{"compound": "Ga2TeSe4", "space_group": "I4/m", "system": "+1% uniaxial strain along [001]", "method": "DFT-r2SCAN", "harmonic average of the effective mass of holes over crystal directions [m0]": 1.089, "strain energy E_s [meV atom⁻¹]": 0.590, "uniaxial stress σ (positive in tension) [GPa]": 0.771}
{"compound": "Na₂SiS₃", "space_group": "C2/m", "method": "SG4", "remark": "doubtful", "harmonic average of the effective mass of holes over crystal directions [m0]": 1.524}
{"compound": "GeH₃Br", "space_group": "Cmc2₁", "method": "DFT (LDA)", "harmonic average of the effective mass of holes over crystal directions [m0]": 0.844}
{"compound": "demicheleite-(Br) (BiSBr)", "space_group": "Pnma", "system": "(010)-plane biaxial strain: +3.6%, cell clamped out of plane", "method": "GLLB-SC", "harmonic average of the effective mass of holes over crystal directions [m0]": 1.240}
{"compound": "RhTeCl", "space_group": "C2/m", "system": "+1.2% shear, axes [001] and [010]", "method": "r²SCAN+D3(BJ)", "harmonic average of the effective mass of holes over crystal directions [m0]": 1.209, "strain energy E_s [meV atom⁻¹]": 0.338, "tangential stress [GPa]": 0.380}
{"compound": "SnH₂F₂", "space_group": "C2/c", "system": "pressure: 1 GPa", "method": "rev-vdW-DF2", "harmonic average of the effective mass of holes over crystal directions [m0]": 1.046}
{"compound": "GaAlCu₂O₄", "space_group": "R3̄m", "method": "DFT-PBEsol", "remark": "doubtful: two programs disagree under PBEsol", "harmonic average of the effective mass of holes over crystal directions [m0]": 1.651}
{"compound": "HgSe", "space_group": "Pnma", "method": "v2-sregTM", "harmonic average of the effective mass of holes over crystal directions [m0]": 0.706, "experimental value": "HgSe (zinc blende, F-43m): hole mass 0.78 m_e (single value)"}
{"compound": "ramsdellite TiO₂", "system": "+3% [010] uniaxial strain", "method": "DFT-PBEsol", "harmonic average of the effective mass of holes over crystal directions [m0]": 1.562, "strain energy E_s [meV atom⁻¹]": 10.09, "uniaxial stress σ (positive in tension) [GPa]": 9.339, "experimental value": "unstrained TiO2 (anatase, I41/amd): hole mass 0.8 m_e (298 K)"}
{"compound": "NiCs₂Cl₅", "space_group": "P4/mmm", "method": "r²SCAN+rVV10", "harmonic average of the effective mass of holes over crystal directions [m0]": 0.937, "maximum spin magnetic moment on a single atom [μ_B]": 0.802}
{"compound": "Li7TaO6", "space_group": "R3", "system": "+4.5% shear strain between [11-20] and [1-100]", "method": "vdW-DF-C09", "harmonic average of the effective mass of holes over crystal directions [m0]": 1.176, "strain energy E_s [meV atom⁻¹]": 2.845, "tangential stress [GPa]": 2.160}
{"compound": "C₆Al₂Cl₁₀N₂S₄", "space_group": "P1̄", "system": "-2% [001] uniaxial strain", "method": "rVV10", "harmonic average of the effective mass of holes over crystal directions [m0]": 2.295, "strain energy E_s [meV atom⁻¹]": 0.205, "uniaxial stress σ (positive in tension) [GPa]": -0.141}